Computed values

At the r²SCAN level, an O atom (bonded to 3 In; 4.00 Å from the defect) at an O vacancy holding one H (charge +1; as H on metal; the missing O was bonded to 2 In and 1 Ga; nearest metals Ga at 2.0 Å, In at 2.4 Å, In at 2.7 Å, In at 3.1 Å and In at 3.3 Å) in a-In–Ga–Zn–O with cation ratio In:Ga:Zn = 10:1:1 (remark: not checked against measurements; a learned potential made the glass; without the cell's charged background, about 0.2 eV higher per unit of positive charge; with the core hole its sign may differ) shows an initial-state O 1s core-level binding energy shift relative to the O average in the defect-free film of -0.24 eV and an O 1s binding energy shift in the initial-state approximation, relative to the same atom without the defect of 0.16 eV. According to rev-vdW-DF2, RhI3 adsorbed on Si-terminated MnP-type RhSi(011) (axes b < a < c) (remark: this method missed its lab check on binding energies) has a ΔG_ads (harmonic approximation, 200 °C, 10 Pa) of -3.69 eV, a ΔG_ads (harmonic approximation, 300 °C, 10 Pa) of -3.40 eV and a ΔG_ads (harmonic approximation, 400 °C, 10 Pa) of -3.11 eV.